DFT results

[LDA] orthorhombic AlBN2 (Pmma): calculated smallest direct gap = 2.840 eV
[PET-MAD-S 1.6+D3(BJ) (machine-learned potential)] InSbI6 (R3): volume = 39.8 Å³ per atom
[PBEsol] ReO3-type WO3, +1.6% biaxial strain in the (001) plane (remark: without LO-TO splitting): highest zone-center phonon frequency = 577 cm⁻¹
[PBEsol] rhombohedral Ni3CuAl4 (R-3m), +1% biaxial strain in the (0001) plane: lattice constant a = 4.117 Å, lattice constant c = 19.89 Å, density = 5.928 g/cm³, mean distance to the nearest neighbour = 2.464 Å, shortest distance from Cu to its first shell of neighbours = 2.525 Å, longest distance from Cu to its first shell of neighbours = 2.530 Å